Calculated properties

With DFT-r2SCAN, we obtain for hexagonal ZnO [P63mc, #186] (wurtzite-type, uniaxial tension along [2-1-10] superimposed on a constant 8 GPa hydrostatic pressure, other stresses relaxed, stress and strain excluding the hydrostatic preload) a smallest Christoffel matrix eigenvalue ρv² over all directions at 13.1% tensile strain of 9.0 GPa.
With DFT-r2SCAN, we obtain for hexagonal MoSi2 [P6222, #180] (C40, [1-100](11-21) shear, all other σij = 0) (remark: treated as a metal, though r2SCAN gives it a small gap) an effective elastic constant of the slowest sound wave at shear strain γ = 17.5% of 49.2 GPa.